Simulation summary

formula, symmetry, case, functional, remark, surface energy [J/m2]
(11-20) ordered Hg0.5Zn0.5S0.5Se0.5 surface, "P3m1, #156", 8.1 Å thick, RPBE, doubtful: it includes the strain energy of another functional's geometry, 0.08
WSiC2, P63mc, "(11-20) surface, 7.7 Å film", PET-OMat-S (machine-learned potential), -, 1.94